First-principles data

CdZnGe2P4 (space group I-4), (110) face / r2SCAN meta-GGA / surface energy σ 0.79 J/m²
In4SbTe3 (space group I4/mmm) / r2SCAN+rVV10 / intermediate principal plasma energy normalized to the largest 1 / solar absorption efficiency of a flat surface 41 % / luminous transmittance in daylight (10 nm film) 20 % / quasi-static Q_LSPR (−ε_1/ε_2) at 633 nm 0.00 / reflectance at 633 nm 47 % / polarization contrast in reflectance at 633 nm 2 points